First-principles data

Calculations on K2AsHF6 in P1 with HSE06 yield a cell length a of 4.839 angstrom, a unit-cell parameter b of 6.445 angstrom and a lattice constant c of 6.988 angstrom.
Calculations on TlYSSe in P6_3mc, no. 186 with HSE06 yield a cell length a of 4.086 angstrom, a lattice constant c of 15.35 angstrom, a D_calc of 6.050 g/cm³, an average nearest-neighbor distance of 2.905 angstrom and a shortest interatomic contact of 2.744 angstrom.
With r2SCAN, we obtain for NbHf2Sc3N6 in C2/m, no. 12 a cell length a of 5.484 angstrom, a unit-cell parameter b of 9.499 angstrom, a lattice constant c of 5.512 angstrom, a D_calc of 8.201 g/cm³, an average nearest-neighbor distance of 2.228 angstrom and a conventional unit cell angle β of 109.4 deg.
Calculations on Ag6TeO8 in R-3, no. 148 with r2SCAN yield a cell length a of 8.812 angstrom and a lattice constant c of 9.093 angstrom.
With PBEsol, we obtain for Ag at the Au position in AuMn2S4 in Fd-3m, no. 227 (1 in 4) a cell length a of 9.806 angstrom, an average distance from the dopant site to its 4 nearest neighbors of 2.387 angstrom and a change in cell volume per atom of 0.392 %.
With r2SCAN, we obtain for AlB2P2As in P2_1, no. 4 a cell length a of 3.440 angstrom, a unit-cell parameter b of 5.705 angstrom and a lattice constant c of 9.381 angstrom.
With r2SCAN, we obtain for ordered Mg0.2Cd0.8S0.6Se0.4 in P1, no. 1 a cell length a of 4.204 angstrom, a unit-cell parameter b of 5.932 angstrom and a lattice constant c of 11.10 angstrom.
With r2SCAN, we obtain for Nb at the Sc position in InPt2ScSr in I-4m2, no. 119 (1 in 5) a cell length a of 4.357 angstrom, a lattice constant c of 11.96 angstrom, an average distance from the dopant site to its 8 nearest neighbors of 2.865 angstrom and a change in cell volume per atom of -0.751 %.
Calculations on Pb at the Ti position (site 2 of 3) in Ti3HfC3N in R3m, no. 160 (8.33% Pb) with r2SCAN yield a cell length a of 3.143 angstrom, a lattice constant c of 30.61 angstrom, an average distance from the dopant site to its 6 nearest neighbors of 2.326 angstrom and a change in cell volume per atom of 3.027 %.
With PBEsol, we obtain for MnFe6Ga in P-6m2 (remark: doubtful) a cell length a of 4.991 angstrom and a lattice constant c of 4.005 angstrom.
Calculations on Cu at the Ir position in IrSb in P6_3/mmc, no. 194 (1 in 24) with r2SCAN yield a cell length a of 4.038 angstrom, a lattice constant c of 5.540 angstrom, an average distance from the dopant site to its 8 nearest neighbors of 2.737 angstrom and a change in cell volume per atom of 0.073 %.
Calculations on Ga at the Ge position in Pt3Ge2Si2 in P-1, no. 2 (1 in 10) with r2SCAN yield a cell length a of 3.779 angstrom, a unit-cell parameter b of 5.123 angstrom, a lattice constant c of 6.431 angstrom, an average distance from the dopant site to its 5 nearest neighbors of 2.534 angstrom and a change in cell volume per atom of -0.035 %.